Simulation summary

Eu2LiRbF6 (space group P4/nmm) was studied in DFT-PBE, where its net magnetic moment equals 1.4 μB/atom.
NbNaS2 (space group P6_3/mmc) was studied in DFT-r2SCAN, where its calculated band gap equals 0.8 eV.
Within r2SCAN+rVV10, Tl3OI (space group R-3) is found to have a density of 8.25 g/cm³, an energy above competing phases of 167 meV/atom and a cohesive energy of 2.81 eV/atom.
RuSiAt (space group P2_1/c) was studied in DFT-r2SCAN, where its volume equals 22 Å³/atom.
Within DFT-PBE, Y8P3I8 (space group R-3m) is found to have a formation energy of -1.4 eV/atom.
Within DFT-r2SCAN, CuBr (space group Fm-3m) is found to have a shear modulus of 14 GPa and a Young's modulus of 39 GPa.
Within DFT-r2SCAN, SnU3N (space group Pm-3m) is found to have a formation energy of -0.6 eV/atom.
W15V2P3 (space group Amm2) (NM calculation) was studied in DFT-r2SCAN, where its density equals 16.08 g/cm³, its cohesive energy equals 7.15 eV/atom and its states at Fermi level equals 0.45 per eV per atom.
Within r2SCAN+rVV10, K2SnBr6 (potassium hexabromostannate(IV)) (space group R3) is found to have a formation energy of -1.3 eV/atom. In experiments on K2SnBr6 (phase not stated), the formation enthalpy is -1.4026 eV/atom (298 K).
Within DFT-r2SCAN, Li2BaSrP2O8 (space group P-3) is found to have a calculated band gap of 6.1 eV.
RhNiSi2 (space group Pmn2_1) was studied in DFT-r2SCAN, where its bulk modulus equals 194 GPa.
Within r2SCAN+rVV10, ScLaOSe2 (space group Pnma) is found to have a volume of 21 Å³/atom.
K2PdICl4 (space group P21/c) was studied in DFT-r2SCAN, where its formation energy equals -1.4 eV/atom.
SnMg3Li2Te2 (space group R-3m) was studied in DFT-r2SCAN, where its density equals 3.81 g/cm³ and its energy above competing phases equals 82 meV/atom.
Within DFT-r2SCAN, CsNiAs (space group Pnma) is found to have a calculated band gap of 0.0 eV.
Co2NiLi3O6 (space group C2/m) was studied in r2SCAN+U, where its formation energy equals -1.6 eV/atom.
Within r2SCAN+rVV10, RhAu3Cl6 (space group C2/m) is found to have a net magnetic moment of 0.0 μB/atom.
Cu2MgZrSe4 (space group I-42m) was studied in DFT-PBE, where its net magnetic moment equals 0.0 μB/atom.
Li2CdO2 (space group Fdd2) was studied in DFT-HSE06, where its calculated least direct gap equals 3.33 eV.
RuCsO3 (space group Pbcm) was studied in DFT-r2SCAN, where its density equals 4.61 g/cm³ and its cohesive energy equals 4.24 eV/atom.
Au3Ho (space group I4/mmm) was studied in DFT-PBE (remark: 4f moments left out), where its net magnetic moment equals 0.0 μB/atom.
Within r2SCAN+U, Co2PO4Cl (space group C2/c) (remark: the magnetic order is undecided) is found to have a largest atomic moment of 2.61 μB, a magnetisation of 0.00 T and a lead of parallel spins over the best other order of -15 meV per magnetic atom.
Ag2Lu2CaS5 (space group C2/m) was studied in HSE06 with spin-orbit coupling, where its excess of the least direct gap over the band gap by HSE06 with spin-orbit coupling equals 0.81 eV and its narrowing of HSE06's band gap by spin-orbit coupling equals 0.01 eV.
Mg4CaBaP4 (space group P-3m1) was studied in DFT-r2SCAN, where its formation energy equals -1.1 eV/atom.